With PBE, we obtain for a (010)-oriented NiAl2 surface (space group No. 11) (5.6 Å film) a work function of 4.16 eV. Calculations on a (10-11)-oriented GeSb2Te4 surface (space group No. 166) (3.7 Å film) with PBEsol yield a surface energy of 0.43 J/m². With r2SCANh, we obtain for Sb substituting for Se (site 2 of 2) in NaPt2Se3 (space group P63mc) (1 in 12) (remark: doubtful) a net spin moment of the cell of 0.000 μB and a largest spin moment on one atom of 0.000 μB. Calculations on NaLiTaNbO6 (space group C2) with PBEsol yield a formation energy of -2.65 eV per atom.